DFT results

Task: estimate the HSE06 result for ordered LiBa₀.₅Sr₀.₂₅Ca₀.₂₅Bi (C2/m).
Answer: average distance d_avg from Sr to the 12 nearest atoms 3.390 Å and average distance d_avg from Ca to the 12 nearest atoms 3.358 Å